tetragonal diplatinum silicide (I4/mmm), suspended (101)-oriented film, 0.66 nm in thickness,, 6 atomic layers, both faces Pt-terminated and cut 0.82 Å above the next Si layer, 300 K, current along [010] | PBEsol on rescaled r²SCAN geometries (remark: not checked against measurements) | ballistic conductance per width 4.20 G₀/nm | ballistic conductance per cross-sectional area 0.497 ×10¹⁵ S/m² | ratio to the bulk's ballistic conductance per area 0.993 | ratio to the bulk's conductivity (at the same constant relaxation time) 0.920